Calculations on Pd2Al3 [P-3m1] (D513 structure, in shear on (11-20) along [0001], other stresses relaxed) with RPBE (remark: the same calculation in r2SCAN missed its lab check; the indices depend on the axes' setting, which may be turned 180° about c from the usual one) yield an ideal shear strength (first maximum of the true stress) of 7.38 GPa.
With RPBE, we obtain for tetragonal titanium dioxide [P42/mnm] (rutile-type structure, in shear on (110) along [001], other stresses relaxed) (remark: the same calculation in r2SCAN missed its lab check; in r2SCAN an instability sets in before the peak) an ideal shear strength (first maximum of the true stress) of 19.2 GPa.
With rev-vdW-DF2, we obtain for trigonal tin disulfide [P-3m1] (1T polytype, in shear on (0001) along [2-1-10], other stresses relaxed) (remark: the same calculation in r2SCAN+rVV10 missed its lab check; the indices depend on the axes' setting, which may be turned 180° about c from the usual one) an ideal shear strength (first maximum of the true stress) of 0.52 GPa.
Calculations on tetragonal niobium phosphide [I41md] (NbAs-type structure, in shear on (001) along [110], other stresses relaxed) with RPBE (remark: the same calculation in r2SCAN missed its lab check) yield an ideal shear strength (first maximum of the true stress) of 15.8 GPa.
With HSE06 on r2SCAN geometries, we obtain for InSb [F-43m] (in shear on (111) along [-1-12], other stresses relaxed) (remark: the same calculation in r2SCAN missed its lab check) an ideal shear strength τ_max (estimated at the strain where the r2SCAN stress peaks) of 5.19 GPa.
Calculations on cubic cadmium telluride [F-43m] (in shear on (110) along [001], other stresses relaxed) with PBEsol (remark: the same calculation in r2SCAN missed its lab check) yield an ideal shear strength (first maximum of the true stress) of 4.73 GPa.
Calculations on cubic zirconium nitride [Fm-3m] (in shear on (111) along [-1-12], other stresses relaxed) with r2SCAN (remark: this method missed its lab check; in r2SCAN an instability sets in before the peak) yield an ideal shear strength (first maximum of the true stress) of 26.4 GPa and a τ_ideal/G of 0.154.
With PBEsol, we obtain for cubic aluminum phosphide [F-43m] (in shear on (111) along [11-2], other stresses relaxed) (remark: the same calculation in r2SCAN missed its lab check; another distortion may set in much earlier) an ideal shear strength (first maximum of the true stress) of 5.61 GPa.
With r2SCAN+rVV10, we obtain for HfS2 [P-3m1] (1T polytype, in shear on (0001) along [-1100], other stresses relaxed) (remark: this method missed its lab check; the indices depend on the axes' setting, which may be turned 180° about c from the usual one) an ideal shear strength (first maximum of the true stress) of 0.91 GPa and a τ_ideal/G of 0.089.
With r2SCAN, we obtain for orthorhombic dimolybdenum carbide [Pbcn] (ζ-Fe2N-type structure, axes a < c < b, in shear on (010) along [100], other stresses relaxed) (remark: this method missed its lab check; in r2SCAN an instability sets in before the peak) an ideal shear strength (first maximum of the true stress) of 26.1 GPa and a τ_ideal/G of 0.138.
Calculations on PtAl2 [Fm-3m] (fluorite-type structure, in shear on (111) along [-1-12], other stresses relaxed) with RPBE (remark: the same calculation in r2SCAN missed its lab check; in r2SCAN an instability sets in before the peak) yield an ideal shear strength (first maximum of the true stress) of 2.33 GPa.
With RPBE, we obtain for trigonal Ni2Al3 [P-3m1] (D513 structure, in shear on (11-20) along [0001], other stresses relaxed) (remark: the same calculation in r2SCAN missed its lab check; the indices depend on the axes' setting, which may be turned 180° about c from the usual one) an ideal shear strength (first maximum of the true stress) of 11.6 GPa.
With r2SCAN, we obtain for cubic boron arsenide [F-43m] (under a constant hydrostatic tension of 2 GPa, in shear on (111) along [11-2], other stresses relaxed, stress and strain counted from the hydrostatic state) (remark: not checked against measurements; another distortion may set in much earlier) an ideal shear strength (first maximum of the true stress) of 20.8 GPa and an engineering shear strain γm corresponding to the stress maximum of 42 %.
With RPBE, we obtain for hexagonal tungsten carbide [P-6m2] (WC-type structure, in shear on (11-20) along [0001], other stresses relaxed) (remark: the same calculation in r2SCAN missed its lab check) an ideal shear strength (first maximum of the true stress) of 38.2 GPa.
Calculations on an ordered alloy with N on 1 of 16 Si sites in silicon [Fd-3m] (neutral Si15N cell of symmetry R3m, in shear on (111) along [11-2], other stresses relaxed) with r2SCAN (remark: not checked against measurements; the structure may change to another form before the highest stress; the cell distorts with no load, and only one orientation of that was followed; earlier instabilities weren't tested; the guest probably rearranges at a first, lower peak) yield an ideal shear strength (a later, higher peak of the true stress) of 5.86 GPa.
With r2SCAN, we obtain for orthorhombic platinum silicide [Pnma] (MnP-type structure, axes b < a < c, in shear on (010) along [001], other stresses relaxed) (remark: this method missed its lab check; in r2SCAN the structure is unstable, or nearly so, even before it's strained; earlier instabilities weren't tested) an ideal shear strength (first maximum of the true stress) of 10.1 GPa.